Computed values

In2AlN3 in P-3m1, No. 164
functional: HSE06@PBE
calculated lowest direct band-gap energy E_dir: 1.897 eV

WMoSe2Te2 in P-6m2, No. 187
functional: rev-vdW-DF2
cell volume per atom: 22.8 Å3/atom

Mg4PbSiO8 in F-43m, No. 216
functional: SCAN
cell volume per atom: 10.6 Å3/atom

HfZr6CN6 in Cm, No. 8, ε_biax = +1.5% in the (100) plane
functional: DFT (LDA)
a-axis lattice constant: 10.07 Å
b-axis lattice constant: 4.601 Å
c-axis length: 7.288 Å
ρ_calc: 8.159 g cm⁻³
mean nearest-neighbor separation: 2.251 Å
shortest Hf nearest-neighbour distance: 2.222 Å